Computed values

With PET-MAD-S 1.6 (machine-learned potential), we obtain for ScGaAlN3 in P63mc a volume of 12.0 Å³/atom.
With HSE06, we obtain for Ca6ZrSe2S6 in Fm-3m (remark: without LO-TO splitting) a top optical phonon of 304 cm-1.